First-principles data

We ran r2SCAN on ScTi₂Mn₉ (R-3m, no. 166) and found that its mean Bader charge on scandium atoms is 1.56 e, its mean Bader charge on titanium atoms is 1.17 e and its mean Bader charge on manganese atoms is -0.43 e.